First-principles data

Σ21 (4-21)[11-2] symmetric tilt grain boundary in bcc W by DFT-PBEsol (remark: not checked against measurements) → work of separation 5.30 J/m^2
the Σ41 (443)[1-10] symmetric tilt grain boundary in CsCl-type RuAl by DFT-r2SCAN (remark: not checked against measurements) → work of separation 4.23 J/m^2